Simulation summary

| compound | symmetry | case | method | ionization energy [eV] |
|---|---|---|---|---|
| Zr2Sc2O7 | C2/m | (0 1 0) face, thickness t = 13.3 Å | HLE17 | 8.33 |